| crystal | case | functional | remark | result |
|---|---|---|---|---|
| slab model of the orthorhombic Pca21 ZrO<sub>2</sub> (111) surface (free-standing, 10 cation layers) | polar axis c, with 4 H2O taken up on each face and 1 × (H⁺ taken off on the positive face and H⁺ added on the negative face) per 46 Å² cell | one-shot HSE06 on r²SCAN+rVV10 orbitals and geometries | not checked against measurements; some molecules are loosely bound and turn easily; sensitive to the arrangement of H; the k-mesh can miss a band edge | electron affinity (EA) based on the bulk conduction band edge, on the face with positive polarisation charge 1.49 eV; electron affinity χ of the negatively poled surface, referenced to the bulk conduction band minimum 0.44 eV |
| slab model of the orthorhombic Pca21 HfO<sub>2</sub> (010) surface (free-standing, 2 cation layers) | polar axis c, with 2 H2O taken up on each face per 26 Å² cell | r²SCAN+rVV10 | not checked against measurements; sensitive to the arrangement of H; the k-mesh can miss a band edge | electron affinity E<sub>vac</sub> − E<sub>C</sub> (bulk E<sub>C</sub>, avg. of both faces) 2.03 eV |